Computed values

- orthorhombic La2LiHO3 in Immm: G₀W₀@r²SCAN calculated excess of the least direct gap over the band gap by G0W0, before the exciton 0.76 eV
- monoclinic Ac3TlK2Se6 in C2/m: G₀W₀@r²SCAN calculated excess of the least direct gap over the band gap by G0W0, before the exciton 0.29 eV
- hexagonal ScHCl2 in P63/mmc: G₀W₀@r²SCAN calculated excess of the least direct gap over the band gap by G0W0, before the exciton 0.03 eV
- tetragonal CsIO4 in I41/a: G₀W₀@r²SCAN calculated excess of the least direct gap over the band gap by G0W0, before the exciton 0.02 eV
- orthorhombic MgSO4 in Cmcm: G₀W₀@r²SCAN calculated excess of the least direct gap over the band gap by G0W0, before the exciton 0.08 eV
- cubic AlRbO2 in Fd-3m: G₀W₀@r²SCAN calculated excess of the least direct gap over the band gap by G0W0, before the exciton 0.00 eV
- rhombohedral Ca2PCl in R-3m: G₀W₀@r²SCAN calculated excess of the least direct gap over the band gap by G0W0, before the exciton 0.05 eV
- orthorhombic MgCa2P2 in Pnma: G₀W₀@r²SCAN calculated excess of the least direct gap over the band gap by G0W0, before the exciton 0.00 eV
- orthorhombic AlMg2LiF8 in Cmm2: G₀W₀@r²SCAN calculated excess of the least direct gap over the band gap by G0W0, before the exciton 0.00 eV
- Cs2SiH2Br4 in P4/mmm: G₀W₀@r²SCAN calculated excess of the least direct gap over the band gap by G0W0, before the exciton 0.22 eV
- Rb2OSeCl4 in Cmcm: G₀W₀@r²SCAN calculated excess of the least direct gap over the band gap by G0W0, before the exciton 0.17 eV
- zircon-type LuPO4: G₀W₀@r²SCAN calculated excess of the least direct gap over the band gap by G0W0, before the exciton 0.00 eV